Crystal  Space group  Functional  Remark  Energy of formation [eV per atom]
MnHfO3  R3c  LDA  not the ground state; doubtful: it includes the strain energy of another functional's geometry  -2.81
WMn3O8  C2/m, #12  PBE  -  -1.83
Pb3HfTi2O9  Cmmm, #65  r²SCAN+rVV10  doubtful: it includes the strain energy of another functional's geometry  -2.73
Ge5Si6C5  Cm  LDA  -  0.46